Formula	Symmetry	System	Method	Remark	Defect formation energy [eV]
Si6C5Ge	P1	Si_{C}^× (site 4 of 5), pure-element reservoirs, 24-atom supercell	DFT (LDA)	doubtful: it includes the strain energy of another functional's geometry	3.04